Compound	System	Method	Si 3p AO contribution to the excess-electron MO (fragmented anion) [%]	Cl 3p AO contribution to the excess-electron MO (fragmented anion) [%]	√⟨r²⟩ for the orbital holding the added electron in the fragmented anion [Å]
gaseous SiCl2(OH2)	name: aquadichlorosilicon	ωB97M-V//ωB97X-D3(BJ)	85	12	1.9